Simulation summary

| crystal | space group | case | functional | result |
|---|---|---|---|---|
| Bi1 Nb2 O10 Ta1 | Amm2 | Vac_O⁰ defect (site 2 of 6), 28-atom cell, from the pure elements | SevenNet-0 (machine-learned potential) | defect formation enthalpy ΔH_f -1.11 eV |
| Pd2 Pt3 | C2/m | - | DFT-PBEsol | computed bandgap energy 0.00 eV |